Computed values

DFT (PBEsol) predicts that Pt₅TiP [P4/mmm, no. 123] (+2% isotropic strain within the (001) plane) has a DOS near EF (about ±0.2 eV) of 0.662 states/eV per atom, a strain energy Es of 11.96 meV per atom and an average of the two in-plane principal stresses (tension taken as positive) of 6.085 GPa.
DFT (PBEsol) predicts that RuBaPF [P4/nmm, no. 129] has a DOS near EF (about ±0.2 eV) of 0.287 states/eV per atom.